Simulation summary

* SiO$_2$ on (001) silicon (model 3), Si atom (bonded to 1 H at 1.49 Å and 3 Si at 2.27 to 2.36 Å; bonded to the added H; 2.0 Å into the Si from the interface) at a Si vacancy with added H (charge +1; 3.1 Å into the Si from the interface) in a stack: HSE06 ΔSCF (remark: atoms' shifts narrowly missed their lab check; one small model of the interface; atoms move off their sites; the frozen core made Si's shifts 12% too large in test molecules) Si 2p core-level shift relative to the mean binding energy inside defect-free Si 0.10 eV
* ZrSiO4 (I41/amd), Y on Zr's site, charge -1, atom: Si with 4 O at 1.61 to 1.63 Å, 3.0 Å from the defect: PBEsol ΔSCF on r2SCAN geometries (remark: such values missed their lab check; the frozen core may make Si's shifts 10 to 20% too large) ΔE$_B$(Si 2p) relative to the perfect crystal -0.41 eV
* SiO2 on the polar faces of 4H-SiC (model 3), Si atom (bonded to 4 C at 1.87 to 1.90 Å; 5.8 Å from the defect's centre; 6.4 Å into the 4H-SiC from the interface at the C face (000-1) of 4H-SiC) at interstitial H (charge +1; 4.5 Å into the 4H-SiC from the interface at the Si face (0001) of 4H-SiC) in a stack: HSE06 ΔSCF (remark: atoms' shifts narrowly missed their lab check; one small model of the interface; the frozen core made Si's shifts 12% too large in test molecules) Si 2p BE shift (reference: mean peak position inside defect-free 4H-SiC) 0.26 eV
* SiO$_2$/Si$_{0.5}$Ge$_{0.5}$(001) system with the in-plane lattice parameter fixed to that of Si, Si atom (bonded to 3 O at 1.64 to 1.65 Å and 1 Si at 2.63 Å; 1.3 Å from the defect's centre; 3.1 Å into the amorphous SiO2 from the interface) at an O vacancy (charge 0; 3.0 Å into the amorphous SiO2 from the interface) in a stack: PBEsol ΔSCF on HSE06 geometries (remark: atoms' shifts narrowly missed their lab check; one small model of the interface; the alloy is an ordered stand-in; a final state kept from drawing electrons into an empty level; the frozen core made Si's shifts 12% too large in test molecules) Si 2p binding energy shift with respect to the same atom without the defect -0.61 eV, initial-state contribution to the Si 2p core-level shift relative to the same atom without the defect -0.02 eV, final-state term of ΔE$_B$(Si 2p) relative to the same atom in the defect-free model -0.59 eV
* HfO$_2$/SiO$_2$ dielectric stack on the (001) surface of Si$_{0.75}$Ge$_{0.25}$ constrained in plane to the Si lattice constant, Si atom (bonded to 3 Si at 2.35 to 2.37 Å and 1 Ge at 2.39 Å; 3.9 Å from the defect's centre; 7.3 Å into the Si0.75Ge0.25 from the Si0.75Ge0.25/SiO2 interface at the channel's upper face) at a Si vacancy (charge 0; spin moment 2 μB; 7.3 Å into the Si0.75Ge0.25 from the Si0.75Ge0.25/SiO2 interface at the channel's upper face) in a stack: r2SCAN ΔSCF on HSE06 geometries (remark: atoms' shifts narrowly missed their lab check; one small model of the interface; the alloy is an ordered stand-in; the mean of any spin-split line; the frozen core made Si's shifts 12% too large in test molecules) Si 2p binding energy shift with respect to the same atom without the defect -0.14 eV